Computed values

HSE06+D3(BJ) run on dehydroxylated pyrophyllite (Al2Si4O11), uniaxially strained by -0.75% along [010] finished: computed VBM–CBM gap = 6.2 eV
HISS run on SnSiO4 (space group Cmmm, No. 65) finished: computed VBM–CBM gap = 5.4 eV
r²SCAN run on Sr3BrCl5 (space group Amm2, No. 38) finished: computed VBM–CBM gap = 5.5 eV
r²SCAN run on In4GaP2Sb3 (space group R3m), +2.4% biaxial strain in the (0001) plane, other dimensions held finished: computed VBM–CBM gap = 0.0 eV